First-principles data

We ran rev-vdW-DF2 on the band of the symmetric C-H stretch of CH3 bonded to Si (2 modes per cell) at the reacting site after the step O-H* + SiMe3(OMe) → O-SiMe2(OMe)* + CH4 on hydroxylated (101) face of α-cristobalite SiO2 with 4.9 OH nm⁻² present as single silanols (cell area 1.6 nm²) (remark: such values missed their lab check in r2SCAN+rVV10; the product may have lower forms) and found that its harmonic band position averaged over modes with intensities as weights is 2940 1/cm.